Simulation summary

Formula; System; Method; Remark; Log10 of the equilibrium fractional coverage by the intact molecule, ignoring reactions (250 °C)
amorphous SiO2 with 4.1 OH per nm²; "tricarbonyl(trimethylenemethane)ruthenium adsorbed on a full inhibitor layer of benzotriazole (bound by benzotriazole + OH* → C6H4N3* + H2O; 2.1 per nm²), 1.45 nm² cell, gas at 10 Pa"; transition-state theory on rev-vdW-DF2//r²SCAN+rVV10; "not checked against measurements; one patch of a glass that a learned potential made; the slab has a lower form; with estimated vibrations"; -7.6
amorphous Si₃N₄ surface with 4.3 NH₂ nm⁻² and 4.3 NH nm⁻²; "tetrakis(dimethylamido)titanium adsorbed on a full inhibitor layer of acetylacetone (enol) (bound by Hacac + NH2* → C5H7O2* + NH3; 3.4 per nm²), less one molecule per cell,, 1.16 nm² cell, gas at 10 Pa"; transition-state theory on r²SCAN+rVV10; "not checked against measurements; one patch of a glass that a learned potential made; the slab has a lower form; with estimated vibrations"; -10.7